- Cu(acac)2 adsorbed on Al-terminated θ-CuAl2(001) precovered with 3.8 CH3 per nm², 1.83 nm² cell, acac: acetylacetonate: rev-vdW-DF2 (remark: the surface itself rearranges; it may split as it lands; the search may have missed a lower arrangement of the layer) shortest bond from adsorbate Cu to surface Cu 2.41 Å, shortest bond from adsorbate Cu to surface Al 2.48 Å, shortest bond from adsorbate C to surface Al 2.11 Å, shortest bond from adsorbate O to surface Al 1.83 Å, longest C-C bond length within the adsorbate 1.52 Å, longest C-O bond length within the adsorbate 1.52 Å
- (hexafluoroacetylacetonato)(vinyltrimethylsilane)copper adsorbed on bare Cu(111), coverage 0.67 per nm², intact: rev-vdW-DF2 (remark: partly dissociated, with a bond stretched by over 18%) shortest bond from adsorbate Cu to surface Cu 2.48 Å